Calculated properties

We ran r2SCAN+rVV10 on Cd3 Mg2 S4 Te1 (space group I$\bar{4}$m2) and found that its S 3p orbital occupancy per atom is 5.3 and its barycentre of the filled part of the S 3p band referenced to the valence band edge E$_v$ is -2.78 eV. We ran DFT-r2SCAN on Mg1 Ni2 P2 (space group I4/mmm) and found that its formation energy is -0.6 eV atom⁻¹. When Ba3 F10 Hf1 (space group Cmcm) is calculated with DFT-r2SCAN, the electron mass parallel to the c-axis is 4.0 m₀, the effective electron mass in the a direction is 7.4 m₀ and the electron m* (∥ b) is 18 m₀. When ZnTiW(PO4)3 (space group R3c) is calculated with r2SCAN+U, the modulus of elasticity in shear is 37.4 GPa, the elastic modulus (E) is 103 GPa, the ν is 0.37, the density is 4.28 g cm⁻³, the K is 135 GPa and the universal anisotropy factor A$_U$ is 0.08. When B6 Mo2 Ta3 (space group Cmmm) is calculated with DFT-r2SCAN, the elastic tensor component C$_{44}$ is 240 GPa, the elastic tensor component C$_{55}$ is 257 GPa and the elastic tensor component C$_{66}$ is 213 GPa. We ran DFT-r2SCAN on In1 Sc1 Ti2 (space group Ama2) and found that its Sc 3d orbital occupancy per atom is 1.9, its occupied Sc 3d band center relative to the Fermi level is -1.42 eV, its Ti 3d orbital occupancy per atom is 2.8, its occupied Ti 3d band center relative to the Fermi level is -1.25 eV, its In 5s orbital occupancy per atom is 1.2 and its occupied In 5s band center relative to the Fermi level is -6.11 eV. We ran DFT-r2SCAN on La1 Pd4 Zn6 (space group P$\bar{6}$m2) and found that its ε$_2$ at 3 eV excluding the intraband (Drude) term is 7.2 and its ε$_2$ at 5 eV excluding the intraband (Drude) term is 5.0. When Ga2 Si2 Sr3 (space group Immm) is calculated with DFT-r2SCAN, the ε$_2$ at 3 eV excluding the intraband (Drude) term is 12 and the ε$_2$ at 5 eV excluding the intraband (Drude) term is 7.2.